Computed values

- anatase TiO2 with 4 Al for Ti and 2 O vacancies in 12 formula units, lowest arrangement found, stress-free, space group C2/c: GGA-PBEsol (remark: not checked against measurements) lowest Γ-point optical phonon frequency (34-atom cell, no LO-TO splitting) 101 1/cm, frequency of the hardest optical Γ mode in the 34-atom cell with no LO-TO correction 959 1/cm
- SiH₂(ads) on Ni(111): rev-vdW-DF2 net Bader charge of the adsorbate 0.40 e, ΔWF on adsorption, 0.85 nm² per adsorbate -0.32 eV, highest-frequency harmonic mode of the adsorbate 2127 1/cm
- one N atom replacing one O atom in amorphous In-Zn oxide (In:Zn atomic ratio 1:5), O site whose first shell was Zn at 1.94, 1.94, 2.03 and 2.14 Å, electron chemical potential at the CBM, atomic chemical potentials set by ½N₂ and ½O₂: r²SCAN (remark: a learned potential made the glass; not checked against measurements, and a related check on crystals missed; a single hole may be bound too weakly; one site in one model) defect formation energy, q = 0 4.79 eV
- gas-phase reaction Ta(NtBu)Et3 → Ta(NtBu)HEt2 + C2H4: transition-state theory on ωB97M(2)//PBE0-D3(BJ) (remark: not checked against measurements; the saddle lies below the separated products) log10 of the high-pressure-limit rate constant in s⁻¹ at 200 °C -0.5, log10 of the high-pressure-limit rate constant in s⁻¹ at 300 °C 1.8, log10 of the high-pressure-limit rate constant in s⁻¹ at 400 °C 3.5